Computed values

[CCSD(T)//ωB97X-D3(BJ)] gaseous Fe(allyl)2, name: bis(allyl)iron (remark: not checked against measurements): vertical ionization energy = 7.17 eV, adiabatic ionization energy (the cation is rearranged) = 6.68 eV
[DD-PBE0 on HSE06 geometries] diamond cubic Si (space group #227), Ag substitutional (AgSi), charge +1, spin 1, about Cs symmetry, nucleus: Si with 4 Si at 2.35 to 2.36 Å, 6.79 Å from the atom with the most spin, mean of 5 alike (remark: the ground state is unsure): net spin on the atom (in its Voronoi cell) = 0.032 electrons
[PBEsol on rescaled r2SCAN geometries] cubic AuCu3 (space group #221), cleavage on the (100) plane, L12 structure, cut between atomic planes 1.87 Å apart, with Cu outermost on one side and Cu and Au on the other (remark: not checked against measurements): relaxed work of separation (both faces together, in the 1×1 cell) = 3.29 J/m², rigid work of separation (both faces together, unrelaxed) = 3.33 J/m², peak traction (in rigid separation, estimated at r2SCAN's peak opening) = 23.1 GPa
[hybrid DFT (HSE06)] wurtzite OZn (space group #186), vacancy–In complex (VZn–InZn), in its lowest form at each charge (remark: not checked against measurements): transition level above valence band (0/-1) = 0.85 eV, pressure coefficient of the transition level's height above the valence band (0/-1) = -13 meV/GPa, pressure coefficient of the transition level's depth below the conduction band (0/-1) = 29 meV/GPa
[DFT (r2SCAN)] cubic Ge (space group #227), Ge vacancy at the 90° Shockley partial, Burgers vector 1/6⟨112⟩, line along ⟨110⟩, glide plane (111), core structure: glide set, with the single-period reconstruction, one defect per 16.1 Å of line (remark: this method missed its lab check in Si; may include the metastable core's own relaxation): binding energy to the dislocation (positive if they attract, Fermi level at mid-gap, charge -1 at the core and -2 in the bulk) = 1.93 eV, binding energy to the dislocation (positive if they attract, charge 0) = 1.95 eV, binding energy to the dislocation (positive if they attract, charge -1) = 1.90 eV
[DFT (r2SCAN)] cubic ClNa (space group #225), in shear on (110) along [1-10], other stresses relaxed (remark: past the first instability in r2SCAN): true shear stress (at 14.9% shear strain) = 2.76 GPa, true shear stress (at 15.8% shear strain) = 2.82 GPa, true shear stress (at 16.6% shear strain) = 2.88 GPa, true shear stress (at 17.5% shear strain) = 2.93 GPa, true shear stress (at 18.4% shear strain) = 2.98 GPa, true shear stress (at 19.2% shear strain) = 3.02 GPa
[r2SCAN+rVV10] uncovered Al(111) surface, reaction SiH3* → SiH2* + H* (further dissociation; following SiH4 → SiH3* + H*; the grafted Si is bonded to one Al of the surface), 1.10 nm² cell (remark: not checked against measurements; other bonds change too): reverse barrier = 0.29 eV
[ωB97M-V//ωB97X-D3(BJ)] the gas-phase oxidative addition CoCl2 + CH3OH → CoH(CH3O)Cl2 (remark: this method missed its lab check on transition metals' reaction enthalpies; a species has a lower, rearranged form; a species is a high-lying doublet, not what would really form): reaction enthalpy at 298 K = 241.8 kJ/mol, Gibbs energy of reaction at 100 °C and 1 bar = 294.7 kJ/mol, Gibbs energy of reaction at 200 °C and 1 bar = 308.9 kJ/mol, Gibbs energy of reaction at 300 °C and 1 bar = 323.0 kJ/mol, Gibbs energy of reaction at 400 °C and 1 bar = 336.9 kJ/mol
[DFT (r2SCAN)] Ru replacing Al at the coincidence interface of RuAl(110) with O-terminated α-quartz SiO2(0001), substituting on the most compressed Al site, one antisite atom per 1.26 nm², matched at 10:6 surface cells, rotated by 0°, SiO2 strained by 1.1% and -1% (remark: not checked against measurements; an idealized interface, with no sites tried inside the SiO2; the partner has distorted; the host has moments that may be an artifact; the interface was relaxed in a higher electronic state): segregation energy from a substitutional site in bulk RuAl (negative if bound) = 0.84 eV
[LAK on r2SCAN geometries] heavily Sr-doped ZnO (P6₃mc) at a doping level of 5.9×10²⁰ cm⁻³ (1.39% of Zn replaced), periodic array of neutral dopants, at the undoped r2SCAN lattice, no spin-orbit coupling (remark: not checked against measurements): dopant scattering potential for electrons (rms matrix element times cell volume, between states 0.40 Å⁻¹ apart and 0.54 eV from the band edge) = 59 eV Å³
[HSE06 ΔSCF on r2SCAN geometries] amorphous Ga2O3, O atom (neighbours Ga at 1.86 Å (which has 4 O), Ga at 1.90 Å (5 O), Ga at 2.02 Å (6 O)), defect-free, quenched sample 8 (remark: not checked against measurements; a learned potential made the glass): core-level O 1s binding-energy shift (relative to its element's mean in the defect-free film) = -0.02 eV
[RPBE//rev-vdW-DF2] NH3 adsorbed on Ir(211) precovered with 1.8 CH2CHCH2 per nm², 1.09 nm² cell (remark: the same calculation in rev-vdW-DF2 missed its lab check on clean surfaces): adsorption energy (negative if bound) = -0.54 eV, change in adsorption energy from the clean surface (positive if weaker) = 0.41 eV
[B3LYP-D4/C-PCM] first transition state in the aqueous cleavage of the Si-O bond of Si(OH)2F-OH by H2PO4⁻, 3 further explicit waters, etchant at 1 mol/L, associative path; at this point: Si-O forms: Si-O distance (bond to the leaving group) = 1.660 Å, magnitude of the imaginary frequency = 134 cm-1, Si-O distance (forming bond) = 2.321 Å, angle between the forming bond and the bond to the leaving group = 81 degrees
[LAK ΔSCF on r2SCAN geometries] amorphous In-Ga-Zn oxide (In:Ga:Zn = 1:3:6), Ga atom (with a share of the trapped electrons; neighbours O at 1.89, 1.92 and 1.93 Å; nearest metal Zn at 2.37 Å; 3.08 Å from the defect) at an O vacancy holding one H (charge -1; as H on metal; the missing O was bonded to 2 Ga and 2 Zn; nearest metals Zn at 1.8 Å, Zn at 2.2 Å, Ga at 2.7 Å, Ga at 3.1 Å and Ga at 3.4 Å) (remark: not checked against measurements; a learned potential made the glass; it may ionize in a larger cell; metals trap two of the electrons, and in HSE06 such forms are almost never as stable as charge +1; without the cell's charged background, about 0.2 eV higher per unit of positive charge): core-level Ga 2p binding-energy shift (relative to its element's mean in the defect-free film) = -0.71 eV
[TASK] N on O's site near the interface of SiO2 on the polar faces of Al0.25Ga0.75N, 2.1 Å into the amorphous SiO2 from interface 2, the N face, (000-1), of Al0.25Ga0.75N against SiO2, at a site bonded to 1 Ga + 1 Si (remark: one site in one model; the same calculation in HSE06 missed its lab check): effective correlation energy U (charge +1) = 0.53 eV, effective correlation energy U (charge 0) = 0.95 eV
[hybrid DFT (HSE06)] C interstitial near the nitrided SiO2/4H-SiC interface on the polar (0001) and (000-1) faces, 1.2 Å into the amorphous SiO2 from interface 1, the Si face, (0001), of 4H-SiC against nitrided SiO2, bonded to 1 C + 1 H at charge +2, bonded to 1 C + 1 H + 2 Si at charge -2 (remark: one site in one model; the defect moves or rebonds away from this site; this method missed its lab check): effective correlation energy U (charge 0) = 2.28 eV, effective correlation energy U (charge -1) = -0.07 eV